HSE06+D3(BJ) gives C11H6ClO3P (space group P-1, triclinic) (P = 3 GPa) a calculated band-gap energy of 3.06 eV.